compound  symmetry  system  theory  average outward displacement of the defect's nearest neighbors [Å]  displacement d_max of the most displaced host atom [Å]
In2Ga2STe5  Cm  neutral Ga vacancy (site 2 of 2), 30-atom cell  r²SCAN  -0.006  0.979
Ti3TaCoAl5  P4mm  neutral Co-on-Ti antisite (site 3 of 3), 40-atom cell  PBEsol  -0.047  0.084
Ti2PtAl3  P6_3/mmc  neutral Ti-on-Al antisite, 36-atom supercell  PBEsol  -0.007  0.063
Sc3Ir2CoSn3  P-62m  neutral Sn monovacancy, 27-atom supercell  r²SCAN  0.091  0.124